DFT results

compound  space group  system  functional  result
orthorhombic CaAuSn2  #63  -  r2SCAN meta-GGA  Au NQCC (absolute value) 91.7 MHz; highest nuclear quadrupole resonance frequency of gold 52.7 MHz
cubic Ba4O3  #215  H_i  r2SCAN+rVV10 with HSE06 band edges  transition level ε(+1/0) measured from the VBM 0.27 eV; transition level ε(+1/0) measured down from the CBM 0.18 eV; transition level ε(0/−1) measured from the VBM 0.27 eV; transition level ε(0/−1) measured down from the CBM 0.18 eV